MACE-MPA-0 (machine-learned potential) gives YNiZnSi2 [I-4m2] an average volume per atom of 16.0 Å^3/atom.

DFT-LDA gives RuRhNi2Cu8 [I4/mmm] (remark: doubtful: it includes the strain energy of another functional's geometry) a formation energy per atom of 0.11 eV atom⁻¹.

GGA-PBEsol gives the (11-20) surface of Al2PSb [R3m] (10.3 Å film) a theoretical lowest direct band-gap energy E$_{dir}$ of 0.801 eV.

r²SCAN predicts that $\mathrm{Al_{Rh}}$ in L12 Rh$_{3}$Nb (16.7% Al substitution) has an average of the 12 shortest interatomic distances from the doping site of 2.747 angstrom and a relative change in mean atomic volume of 1.149 %.

BEEF-vdW predicts that Zr2TaNbSe4Te4 [C2/m] (remark: doubtful: it includes the strain energy of another functional's geometry) has a ΔE$_{mix}$ vs. P$\bar{3}$m1 ZrTaSe$_{2}$Te$_{2}$ and P$\bar{3}$m1 ZrNbSe$_{2}$Te$_{2}$ of -0.824 meV atom⁻¹.

vdW-DF-C09 gives MoNi5 [Cmmm] (remark: doubtful: it includes the strain energy of another functional's geometry) a formation energy per atom of -0.08 eV atom⁻¹.

rMS-RPBEl predicts that ordered Hf$_{0.5}$Zr$_{0.5}$SnSe$_{4}$ [#2] has a theoretical bandgap energy of 0.00 eV.

r2SCAN+D3(BJ) gives $\mathrm{P_{S}}$ (site 3 of 3) in MoTa$_{4}$S$_{3}$Se$_{7}$ [#8] (1-in-9 replacement) a density of states within about 0.4 eV of the Fermi energy of 0.516 states/eV per atom.